Crystal; Space group; Case; Functional; Result
hexagonal close-packed Ni; -; substitutional iridium, 6.25% Ir doping; r²SCAN; "density of states within about 0.4 eV of the Fermi level 1.377 states/eV per atom; spin polarisation near the Fermi level -75.17 %; net spin moment of the cell 11.83 μB; largest spin moment on one atom 0.818 μB"
Ti3MnRh2; P4/mmm; neutral Ti-on-Mn antisite, 24-atom cell; HSE; density of states within about 0.4 eV of the Fermi level 0.558 states/eV per atom